Computed values

## a free-standing (001) film of 6 cation layers cut from polar orthorhombic (Pca21) Hf0.5Zr0.5O2, polar axis c, Hf and Zr in alternate planes, 1×2 cell, with 2 × (OH⁻ added on the positive face and H⁺ added on the negative face), doped with 1 Ca for Hf and 1 O vacancy per 53 Å² cell, dopants in the outermost cation layer at the polarization's positive face
one-shot HSE06 on r2SCAN+rVV10 orbitals and geometries results
remark: the same calculation in r2SCAN+rVV10 missed its lab check; includes a lasting rearrangement of the host; includes a rearrangement of a face with the dopants in the middle
E_seg(Ca) vs. slab center, negative means segregation is favored: -0.455 eV per Ca